Calculated properties

compound & case & theory & remark & result \\
\hline
a 6-atom Zn cluster on monolayer MoSe2 & lowest flat-lying form & r²SCAN+rVV10 & - & minimum Zn–Zn distance within the cluster 2.53 Å; nearest-neighbor distance to a surface Se atom 2.99 Å; net Bader charge of the cluster 0.48 e; cluster-projected net spin moment, Hirshfeld scheme 0.0 μB; metal–support adhesion energy of the whole cluster, with the free cluster held in its adsorbed shape (positive if bound) 2.00 eV \\
Zn3 adsorbed on single-layer 1T-PtSe2 & lowest heaped or upright form & r²SCAN+rVV10 & - & minimum Zn–Zn distance within the cluster 2.46 Å; nearest-neighbor distance to a surface Se atom 2.60 Å; net Bader charge of the cluster 0.87 e; cluster-projected net spin moment, Hirshfeld scheme 0.0 μB; metal–support adhesion energy of the whole cluster, with the free cluster held in its adsorbed shape (positive if bound) 1.65 eV \\
cluster of 5 Zn atoms on the 2×1-reconstructed Si(100) surface with one H adsorbed on each dimer atom & lowest flat-lying form & r²SCAN+rVV10 & - & minimum Zn–Zn distance within the cluster 2.52 Å; nearest-neighbor distance to a surface H atom 2.41 Å; net Bader charge of the cluster 0.52 e; cluster-projected net spin moment, Hirshfeld scheme 0.0 μB; metal–support adhesion energy of the whole cluster, with the free cluster held in its adsorbed shape (positive if bound) 2.10 eV \\
Zn_2 cluster adsorbed on Ti(0001) & lowest heaped or upright form & PBEsol & the program warned about an electronic state; the slab's magnetism may be an artefact & minimum Zn–Zn distance within the cluster 2.47 Å; nearest-neighbor distance to a surface Ti atom 2.63 Å; cluster-projected net spin moment, Hirshfeld scheme 0.0 μB; metal–support adhesion energy of the whole cluster, with the free cluster held in its adsorbed shape (positive if bound) 2.43 eV \\
a 4-atom Zn cluster on bare wurtzite ZnO(10-10) & lowest heaped or upright form & r²SCAN+rVV10 & - & minimum Zn–Zn distance within the cluster 2.36 Å; nearest-neighbor distance to a surface O atom 1.98 Å; net Bader charge of the cluster 1.22 e; cluster-projected net spin moment, Hirshfeld scheme 0.0 μB; metal–support adhesion energy of the whole cluster, with the free cluster held in its adsorbed shape (positive if bound) 4.05 eV \\
Zn_3/F-TiN(111) (full F layer on the next N sites) & lowest flat-lying form & r²SCAN+rVV10 & an idealized termination & minimum Zn–Zn distance within the cluster 2.69 Å; nearest-neighbor distance to a surface F atom 3.24 Å; net Bader charge of the cluster 0.10 e; cluster-projected net spin moment, Hirshfeld scheme 0.0 μB; metal–support adhesion energy of the whole cluster, with the free cluster held in its adsorbed shape (positive if bound) 0.40 eV \\